[DFT (PBE)] PdAg (space group No. 156), (11-20) biaxial strain, ε∥ = +2.4%, ε⊥ = 0: nearest-neighbor distance averaged over all atoms = 2.846 Å, shortest center-to-vertex distance in the Pd coordination polyhedron = 2.846 Å, maximum first-shell bond length around palladium = 2.902 Å
[DFT (PBEsol)] FeCo2Pt (space group C2/m), on the lattice of FeCo2Ni: nearest-neighbor distance averaged over all atoms = 2.395 Å, average distance from the Pt site to its 14 nearest neighbors = 2.564 Å
[DFT (PBEsol)] Al2BN3, two-dimensional structure, isotropic in-plane strain of +1%: nearest-neighbor distance averaged over all atoms = 1.593 Å, separation of the outermost nuclei along the surface normal = 0.000 Å, shortest center-to-vertex distance in the B coordination polyhedron = 1.480 Å, maximum first-shell bond length around boron = 1.480 Å
[r2SCAN+D3(BJ)] BiSbSeTe2 (space group No. 1), under +2.25% shear between [100] and [001]: nearest-neighbor distance averaged over all atoms = 2.919 Å, shortest center-to-vertex distance in the Te coordination polyhedron = 2.919 Å, maximum first-shell bond length around tellurium = 3.185 Å
[DFT (PBE)] ScIn3O6 (space group No. 146), under +3% shear between [1-100] and [11-20]: nearest-neighbor distance averaged over all atoms = 2.114 Å, shortest center-to-vertex distance in the O coordination polyhedron = 2.073 Å, maximum first-shell bond length around oxygen = 2.310 Å
[DFT (PBE)] Ni3Co3Fe2 (space group No. 47), uniaxial strain ∥ [100]: +2.4%, transverse dimensions constant: nearest-neighbor distance averaged over all atoms = 2.499 Å, shortest center-to-vertex distance in the Fe coordination polyhedron = 2.497 Å, maximum first-shell bond length around iron = 2.538 Å
[DFT (r2SCAN)] zincblende BiGa, uniaxial strain ∥ [001]: +1.6%, transverse dimensions constant: nearest-neighbor distance averaged over all atoms = 2.766 Å, shortest center-to-vertex distance in the Bi coordination polyhedron = 2.766 Å, maximum first-shell bond length around bismuth = 2.766 Å
[PBE+D3(BJ)] ordered In0.5Ga0.5Se0.5Te0.5 (space group No. 156), under +3.6% shear between [11-20] and [1-100]: nearest-neighbor distance averaged over all atoms = 2.631 Å, shortest center-to-vertex distance in the Ga coordination polyhedron = 2.455 Å, maximum first-shell bond length around gallium = 2.688 Å
[DFT (PBE)] ReMoTe4, two-dimensional structure: nearest-neighbor distance averaged over all atoms = 2.707 Å, separation of the outermost nuclei along the surface normal = 4.039 Å, a-axis lattice constant = 3.415 Å, length of lattice vector b = 6.276 Å, average distance from the Te site to its 3 nearest neighbors = 2.751 Å
[rev-vdW-DF2] MgGeO2 (space group No. 36), uniaxial strain ∥ [010]: +1.5%, transverse dimensions constant: nearest-neighbor distance averaged over all atoms = 1.943 Å, shortest center-to-vertex distance in the Ge coordination polyhedron = 1.906 Å, maximum first-shell bond length around germanium = 2.202 Å
[DFT (PBEsol)] PtLi2 (space group No. 191), lattice fixed to that of Li2Zn: nearest-neighbor distance averaged over all atoms = 2.553 Å, average distance from the Pt site to its 14 nearest neighbors = 2.833 Å
[DFT (PBE)] ordered Hf0.25Zr0.25Ti0.5O2 (space group No. 82), (001) biaxial strain, ε∥ = +1.5%, ε⊥ = 0: nearest-neighbor distance averaged over all atoms = 1.922 Å, shortest center-to-vertex distance in the Hf coordination polyhedron = 2.168 Å, maximum first-shell bond length around hafnium = 2.281 Å